At the r²SCAN level, Li at the Mg position (LiMg) in MgRuIrGe (F4̄3m) (1 in 8) shows a density of states within about 0.4 eV of the Fermi level of 0.463 states/eV per atom.
At the r2SCAN+D3(BJ) level, CaC₁₂ (P6/mmm) shows a density of states within about 0.4 eV of the Fermi level of 0.177 states/eV per atom.
At the PBEsol level, the neutral Sn vacancy (VSn) in Sc₂Zn₂Sn (P4/mbm) (30-atom cell) shows a density of states within about 0.4 eV of the Fermi level of 0.629 states/eV per atom.
At the r²SCAN level, Hg at the Al position (HgAl) (next to 5 Al, 2 Rh and 2 Ti) in Ti₂RhCuAl₈ (P4/mmm) (1 in 16) shows a density of states within about 0.4 eV of the Fermi level of 0.485 states/eV per atom.
At the rev-vdW-DF2 level, Sn3Si5Ge8 (R3m) shows a density of states within about 0.4 eV of the Fermi level of 0.087 states/eV per atom.
At the PBEsol level, S at the P position (SP) (site 1 of 3) in ordered InP₀.₃₇₅Sb₀.₆₂₅ (P4mm) (1 in 6) shows a density of states within about 0.4 eV of the Fermi level of 0.405 states/eV per atom.
According to LDA, Ba₂MgGa₇ (P4̄m2) has a density of states within about 0.4 eV of the Fermi level of 0.311 states/eV per atom.
At the r²SCAN level, Zn at the Au position (ZnAu) (site 1 of 2) in YAu₃ (Pmmn) (1 in 24) shows a density of states within about 0.4 eV of the Fermi level of 0.338 states/eV per atom.